First-principles data

With optB86b-vdW, we obtain for chalcopyrite AgGaS2 (I-42d) an E_f of -0.52 eV/atom. As measured, it has a formation enthalpy of -302.8 kJ/mol, or -0.7846 eV/atom (298 K, EMF).